compound & theory & remark & result \\
\hline
a-Se51Sb31Ge18 & r2SCAN+rVV10 & a learned potential made the glass & material density 5.102 g/cm^3; Young modulus 23.1 GPa; ⟨CN⟩ 2.75; average distance between bonded atoms 2.586 Å; formation energy per atom -0.137 eV atom⁻¹ \\
a-In2O3–SnO2–ZrO2 (24.2 mol% In2O3, 43.5 mol% SnO2, 32.3 mol% ZrO2) & r²SCAN & a learned potential made the glass & static dielectric constant 17.7 \\
amorphous Si24As23Ge18Se35 & r²SCAN & a learned potential made the glass & static dielectric constant 12.4 \\
amorphous In90Zn10 oxide & r2SCAN+rVV10 & a learned potential made the glass & material density 6.667 g/cm^3; Young modulus 93.3 GPa; average cation coordination number 5.45; average distance between bonded atoms 2.144 Å; formation energy per atom -1.74 eV atom⁻¹ \\
amorphous Zn40In33Sn17Zr10 oxide & r²SCAN & a learned potential made the glass & static dielectric constant 15.6 \\
a-TiO2–Ta2O5 (69.3 mol% TiO2, 30.7 mol% Ta2O5) & r2SCAN with HSE06's shift & a learned potential made the glass & theoretical Tauc bandgap Eg 4.26 eV; n (λ = 633 nm) 2.234 \\
amorphous Zn71Al29 oxide & r2SCAN with HSE06's shift & a learned potential made the glass & n (λ = 633 nm) 1.886 \\
a-SiO2-B2O3 (molar ratio 87:13) & r2SCAN with HSE06's shift & a learned potential made the glass & theoretical Tauc bandgap Eg 8.39 eV; n (λ = 633 nm) 1.465 \\